- La3Au3Bi4 in I-43d, no. 220: r²SCAN+rVV10 field gradient Vzz (Au) -2.87 ×10²¹ V/m², field gradient's asymmetry (Au) 0.00
- Zr4Co3Ir in Pmmm, no. 47: DFT (r2SCAN) field gradient Vzz (Ir) 15.3 ×10²¹ V/m², field gradient's asymmetry (Ir) 0.28, quadrupole coupling size (Ir) 303 MHz, highest NQR line (Ir) 153 MHz